Simulation summary

Formula & Space group & Case & Method & DOS within ~0.4 eV of E$_{F}$ [states/eV per atom] \\
\hline
Pd$_{2}$Au & I4/mmm, no. 139 & Cd$_{\mathrm{Au}}$, 1 out of 9 & rev-vdW-DF2 & 1.169 \\